crystal & space group & functional & result \\
\hline
VZnZr & Imm2 & r²SCAN & density 6.86 g/cm³; ΔE vs. competing phases 27 meV per atom; cohesion energy 4.13 eV atom⁻¹; Fermi-level density of states 0.74 per eV per atom \\
ZnNbF6 & P21/c & r2SCAN+rVV10 & density 5.06 g/cm³; ΔE vs. competing phases 9 meV per atom; cohesion energy 4.75 eV atom⁻¹ \\